Simulation summary

ωB97X-D3(BJ) gives the gas-phase TS for protolytic formation of SiH(OCH3)3 from SiH(CH3)(OCH3)2 and CH3OH with release of CH4 (singlet path) a distance between the Si and C atoms of the bond being broken of 2.13 angstrom, a Mayer bond order of the breaking Si–C bond of 0.72, a distance between the H and O atoms of the bond being broken of 1.16 angstrom, a Mayer bond order of the breaking H–O bond of 0.49, a r_Si–O (forming bond) of 1.84 angstrom and a Mayer bond order of the developing silicon–oxygen bond of 0.67.
PBEsol on HSE06 geometries gives the (Al_Zr + N_O) complex in monoclinic ZrO2 (charge +3, spin 1/2, on the O site with 3 Zr at a mean 2.09 Å, about C1 symmetry, nucleus: O with 1 Al at 1.84 Å and 3 Zr at 2.21 to 2.28 Å, 2.63 Å from the atom with the most spin) (remark: the sign means little, as η is near 1) a ¹⁷O nuclear quadrupole coupling e²Qq/h of 0.91 MHz.
transition-state theory on ωB97M-V//r²SCAN+rVV10 with a CCSD(T) cluster correction predicts that the ligand transfer O* + BF3 → O-BF2* + F*, which hands F to a top Si atom (originally bonded to 4 O) on amorphous SiO2 with 1.4 free OH per nm² (1.45 nm² cell) (remark: not checked against measurements; one patch of a glass that a learned potential made; the site is in a strained three-membered ring; the surface is metastable, as it has a lower form) has a log10 r (r in s⁻¹ per free site) from the gas phase at 1 Torr, 150 °C of 1.5, a log10 r (r in s⁻¹ per free site) from the gas phase at 1 Torr, 250 °C of 1.4, a log10 r (r in s⁻¹ per free site) from the gas phase at 1 Torr, 350 °C of 1.4, a log10 of the rate constant (s⁻¹) from the adsorbed state at 150 °C of 7.7, a log10 of the rate constant (s⁻¹) from the adsorbed state at 250 °C of 8.5 and a log10 of the rate constant (s⁻¹) from the adsorbed state at 350 °C of 9.1.
HSE06 gives N on O's site near the interface of amorphous SiO2 on amorphous InGaZnO4 (0.3 Å into the amorphous SiO2 from interface 1, at a site bonded to 1 In + 1 Si + 1 Zn, Fermi level at the VBM of amorphous InGaZnO4, against N2 molecules and O2 molecules) (remark: one site in one model; includes a wider rearrangement of the stack; not converged with the cell's size; an unsure charge correction; its depth differs with its charge; not checked against measurements) an E^f (q = +5) of -4.44 eV.
HSE06-D3(BJ)//r²SCAN+rVV10 predicts that the reaction ZrBr3* + F* + SiBr4(g) → ZrBr4* + SiFBr3(g) at a top Zr atom (originally bonded to 6 F) on β-ZrF4(-111) slab (1.80 nm² cell) (remark: not checked against measurements; a state may be metastable) has a reaction energy ΔE for taking up the ligand of 0.34 eV.
HSE06 on r²SCAN+rVV10 geometries gives polar orthorhombic (Pca21) Hf0.5Zr0.5O2 with Al on 12.5% of the cation sites and compensating vacancies on 3.12% of the O sites ((001) film at 0% biaxial strain, one quasi-random Hf14Zr14Al4O62 cell, uniform polarization reversal through the tetragonal structure) (remark: not checked against measurements; a more distorted form of the stress-free polar phase is lower; the tetragonal structure is distorted; the reversed state isn't stable) a barrier to the t-phase of 4.0 meV per formula unit.
r²SCAN+rVV10 predicts that the reaction B-N + HCl → B-Cl + H-N of one molecule with one B-N bond in non-crystalline sp² BN (at one 1.51 Å bond picked for a low product, with the attacked B bonded to 3 N, and the leaving N to 3 B at angles of 105° and 135° to the bond) (remark: this method missed its lab check on reaction energies; the glass is a bond-switching model; the molecule splits at another bond first) has a reaction energy relative to the gas-phase molecule and the pristine glass (negative = exothermic) of -2.53 eV.
r²SCAN on r²SCAN+rVV10 geometries predicts that the reaction Ge-Ge + NH3 → Ge-NH2 + H-Ge of one molecule with one Ge-Ge bond in GeSe glass (at one 2.6 Å bond picked as typical, with the attacked Ge bonded to 3 Se and 1 Ge, and the leaving Ge to 2 Se and 1 Ge at angles of 94° and 103° to the bond) (remark: barely checked against measurements; a learned potential made the glass; probably about 0.2 eV too low, to judge by coupled cluster on molecules; the attacked bond doesn't fully break) has a TS energy (relative to the isolated molecule and bare glass) of 2.54 eV.
rev-vdW-DF2 predicts that Si2H6* + Cl* → SiH3SiH2* + HCl* on NbSi2(10-12) (Si termination, precovered with 9.1 Cl per nm²) (1.53 nm² cell) (remark: not checked against measurements; the surface itself rearranges; the layer rearranges into a lower form than its reference; an adsorbed state may be short-lived; it may split as it lands; the layer rearranges into a higher form than its reference, and a lower one may exist; the layer has a lower arrangement that the search missed; the search may have missed a lower arrangement of the layer; may include a further rebuilding of the surface) has a reaction energy at infinite separation of the adsorbed species of 1.11 eV.
PBEsol gives interstitial Zn in zinc-blende GaP (space group F-43m) (in the lowest form on its migration path) (remark: not checked against measurements) a relaxation volume in charge state +2 with the Fermi level at the valence band maximum of 17.0 Å^3 and a relaxation volume at charge +2, Fermi level at the bottom of the conduction band of 10.2 Å^3.
r2SCAN predicts that antipolar orthorhombic (Pbca) ZrO2 with In on 6.25% of the cation sites and compensating vacancies on 1.56% of the O sites (clamped to the polar phase's (001) plane at +2% biaxial strain, in its own lowest orientation, one quasi-random Zr30In2O63 cell) (remark: not checked against measurements) has an energy referenced to the polar Pca21 film of -13.2 meV per formula unit.
PBEsol on HSE06 geometries predicts that an O vacancy (charge +2; 4.5 Å into the amorphous HfO2 from the SiO2/HfO2 interface nearest the channel's upper face; nearest its centre are O at 1.8 Å, O at 2.0 Å and O at 2.1 Å) in a stack of HfO2/SiO2/(001) Si heterostructure (remark: atoms' shifts narrowly missed their lab check; one small model of the interface; includes a wider rearrangement of the stack) has an initial-state contribution to the defect-induced O 1s binding-energy shift ΔEB of an individual atom 3.9 Å from the defect center (algebraically lower of 2 distinct shifts at that distance) of 0.10 eV, an initial-state O 1s core-level shift (CLS) in binding energy due to the defect for a single atom at 3.9 Å from its centre (higher in value of 2 inequivalent sites there) of 0.33 eV, an initial-state Hf 4f BE with the defect minus that without it, for one atom 3.9 Å from the defect center of 0.12 eV and an initial-state Hf 4f BE with the defect minus that without it, for one atom 4.0 Å from the defect center of 0.19 eV.
LAK on r²SCAN geometries gives a Zn atom (bonded to 4 O at 1.90 to 2.13 Å) in amorphous In-Ga-Zn-O (In:Ga:Zn = 1:1:4) (defect-free, quenched sample 5) (remark: such values missed their lab check; a learned potential made the glass) a ⁶⁷Zn quadrupole coupling C_Q (eQV_zz/h) of 47.1 MHz.
r²SCAN+rVV10//rev-vdW-DF2 predicts that the reaction TiCp2* → Ti(Cp)* + (Cp)* on N/Ti-terminated TiN(100) (remark: the same calculation in rev-vdW-DF2 missed its lab check; the saddle has no imaginary mode on a rigid slab; DFT didn't follow the whole path) has an activation barrier relative to the adsorbed reactant of 0.51 eV.
r²SCAN+rVV10 gives cation-codoped polar orthorhombic HfO2 containing Al (6.25% of cation sites) and Nb (6.25% of cation sites) (clamped to the polar phase's (001) plane at +2% biaxial strain, in its own lowest orientation, one quasi-random Hf28Al2Nb2O64 cell) an Al effective coordination number of 5.8, an average first-shell bond length of Al of 1.967 angstrom, a Hf effective coordination number of 6.4, an average first-shell bond length of Hf of 2.125 angstrom, a Nb effective coordination number of 6.0 and an average first-shell bond length of Nb of 2.023 angstrom.
harmonic transition-state theory on r²SCAN+rVV10//rev-vdW-DF2 predicts that Mo(N(CH3)2)4* ⟶ Mo(N(CH3)2)3* + N(CH3)2* over Mo(321) with preadsorbed C at 7.2 atoms nm⁻² (1.67 nm² cell) (remark: the same calculation in rev-vdW-DF2 missed its lab check on clean surfaces' barriers; the surface itself rearranges; an adsorbed state may be short-lived) has a log₁₀ of the forward rate constant kf (s⁻¹) at 200 °C of 11.8, a log₁₀ of the forward rate constant kf (s⁻¹) at 300 °C of 12.1 and a log₁₀ of the forward rate constant kf (s⁻¹) at 400 °C of 12.3.
RPBE-D3//r²SCAN+rVV10 predicts that HNMe2 adsorbed on GaN(0001), with three Cl for every four top Ga atoms (coverage 0.95 per nm², intact) (remark: not checked against measurements; the slab has an unscreened polarization field) has a binding energy to the surface (negative if bound) of -0.29 eV.
r2SCAN predicts that the (N_O + Zr_Hf) complex in o-HfO2 (space group Pca2_1) (charge +3, at a 3-fold site of O, C1 symmetry, local vibrational mode: the 2nd highest of 2, mainly a stretch of O-N) (remark: may lie within the host's longitudinal optical band) has a fraction of the mode's kinetic energy localized on the defect's N atom of 0.62 and a fraction of the mode's kinetic energy on one O atom 1.46 Å from the defect N atom of 0.27.
HSE06 predicts that O interstitial in amorphous In2O3 (at a site where it rests at charge 0 as a peroxide ion, with O bonded to In at 2.16 Å, In at 2.22 Å, and O bonded to In at 2.11 Å, In at 2.33 Å, In at 2.53 Å, Fermi level at the conduction band minimum, against ½O2) (remark: a learned potential made the glass; not checked against measurements, and a related check on crystals missed; a single hole may be bound too weakly; one site in one model) has a defect formation energy E^f[X^q] for q = -1 of 0.46 eV.
BEEF-vdW on rescaled rev-vdW-DF2 geometries gives one Mg dopant at a first-layer Ru lattice site of the Ru(10-11) slab (remark: the same calculation in rev-vdW-DF2 missed its lab check on pure metals) a substitution energy E_sub (Mg on the Ru site, elemental solid reference states) of -1.01 eV and an energy of segregation from the corresponding site 4.4 Å deep to this site (negative if favorable) of -1.55 eV.
r2SCAN predicts that an O vacancy holding one H in amorphous In-Al oxide (In:Al = 2:1) (remark: a learned potential made the glass; not checked against measurements) has a standard deviation over sites of the lowest single-hop barrier, charge +1, from H on metal to a hydroxyl of 0.20 eV.
TASK predicts that P_In near the Al2O3/In-terminated InP(001) interface (0.9 Å into the InP from interface 1, the upper cation-terminated (001) face of InP against Al2O3, at a site bonded to 2 O + 2 P) (remark: one site in one model; one charge is only metastable; includes a wider rearrangement of the stack; not converged with the cell's size; the same calculation in HSE06 missed its lab check) has a 0/-1 trap level above the InP valence band edge of 1.79 eV and a -1/-2 trap level above the InP valence band edge of 2.07 eV.
harmonic transition-state theory on rev-vdW-DF2 predicts that the elementary step W(CH3)6* → W(CH3)5* + CH3* on the Si-terminated tetragonal WSi2(112) slab bearing 14.5 additional Si adatoms per nm² (1.24 nm² cell) (remark: this method missed its lab check on clean surfaces' barriers; the search may have missed a lower arrangement of the layer; may be too fast, as any rise to the separated fragments isn't counted) has a log10 γ at 300 °C, γ = reaction probability per gas-surface collision of -4.4.
r²SCAN on HSE06 geometries gives the (Ca_Al + Hf_Al) complex in AlN (charge +1, spin 1/2, about C1 symmetry, nucleus: N with 4 Al at 1.85 to 1.90 Å, 2.76 Å from the atom with the most spin) an e²Qq/h (¹⁴N) of -0.10 MHz and a local spin population from Voronoi analysis of 0.072 electrons.